Computed values

[r²SCAN] Cs2VP2 (space group Ibam): formation energy = -0.7 eV per atom
[r²SCAN] Si3ON3H (space group Pm): formation energy = -1.4 eV per atom
[r²SCAN] ZnNa2H4 (space group I-4): formation energy = -0.2 eV per atom
[r²SCAN] FeMnYO4 (space group C2/m): formation energy = -2.5 eV per atom
[r²SCAN] Pd2Rb3H3 (space group I4/mmm): formation energy = -0.2 eV per atom
[r2SCANh] AlBeLiF6 (space group P312): formation energy = -3.5 eV per atom
[r²SCAN] BeBCN3 (space group P21/m): formation energy = -0.9 eV per atom
[r²SCAN] IrB (space group P63/mmc): formation energy = -0.2 eV per atom
[r2SCAN+rVV10] trigonal Te: formation energy = 0.0 eV per atom; vs experimental value: Te (amorphous): formation enthalpy = 2.7 kcal/mol (298 K)
[r2SCAN+rVV10] CaRb4Cl6 (space group R-3c): formation energy = -2.5 eV per atom
[r2SCAN+D3] RbOH·2H2O (space group P4mm): formation energy = -1.3 eV per atom; vs experimental value: RbOH(H2O)2 (phase not stated): formation enthalpy = -250.8 kcal/mol (298 K)
[r2SCAN+rVV10] MoCs4O5 (space group I-4): formation energy = -2.0 eV per atom
[r²SCAN] Be3Ni6Si2 (space group R-3m): formation energy = -0.5 eV per atom
[r²SCAN] K2PbNi2C4N4 (space group I4/mmm): formation energy = -0.1 eV per atom
[r²SCAN] BiMg2AlO6 (space group R3): formation energy = -2.3 eV per atom
[PBE] Cu2ZrMg (space group Fm-3m): formation energy = -0.2 eV per atom
[r2SCAN+rVV10] RbNa5As2 (space group P3m1): formation energy = -0.5 eV per atom
[r2SCAN+U] CrPdRbF6 (space group Imma): formation energy = -2.5 eV per atom
[r²SCAN] Ca5Ir2N6 (space group I4/mmm): formation energy = -0.7 eV per atom
[r²SCAN] TaBa2TlO6 (space group Fm-3m): formation energy = -2.7 eV per atom
[r²SCAN] Na2Pt3Si5 (space group Ibam): formation energy = -0.5 eV per atom
[r²SCAN] α-Ta5Si3 (space group I4/mcm): formation energy = -0.6 eV per atom; vs experimental value: formation enthalpy = -76 kcal/mol (298 K)
[PBE] Cd2Hg5Se2I10 (space group Amm2): formation energy = -0.4 eV per atom
[r2SCAN+rVV10] FeCuRbF6 (space group P1): formation energy = -2.5 eV per atom